Simulation summary

Compound, Case, Functional, Remark, Result
4H-SiC (P63mc) with N on 6.25% of the Si sites (3.0×10²¹ cm⁻³), "periodic array of neutral dopants, site beside 4 C (quasi-cubic), at the undoped r2SCAN lattice, site symmetry m, no spin-orbit coupling", DFT (r2SCAN), "not checked against measurements; another form is close in energy, and other methods may prefer it; the valence band edge is ill-defined", shift on doping of the fourth-lowest level into which the valence band edge splits (minority spin) 1.334 eV; spectral weight of the fourth-lowest level into which the valence band edge splits (minority spin) 17 %
"W-substituted InGaZnO4 (R3m, 25% of the Zn sublattice, 3.1×10²¹ cm⁻³)", "crystalline, Ga and Zn in distinct layers, ordered neutral dopants, lattice constants fixed at pristine r2SCAN values, dopant site symmetry m, SOC neglected", DFT (r2SCAN), "not checked against measurements; another form is close in energy, and other methods may prefer it; its carriers are neither clearly free nor bound; the valence band edge is ill-defined", shift on doping of the fourth-lowest level into which the valence band edge splits (majority spin) -0.470 eV; spectral weight of the fourth-lowest level into which the valence band edge splits (majority spin) 28 %